{"compound": "monoclinic hafnium oxide", "space_group": "P2₁/c, no. 14", "system": "Nb-vacancy pair (Nb_Hf–Vac_O), O sublattice position coordinated by 4 Hf atoms, mean separation 2.20 Å, total spin magnetization 2 μB (charge state -1), 1 μB (charge state -2)", "method": "hybrid DFT (HSE06)", "remark": "the host also self-traps holes; such values missed their lab check", "emission FWHM at 0 K for hole capture in charge state -2 [eV]": 0.48}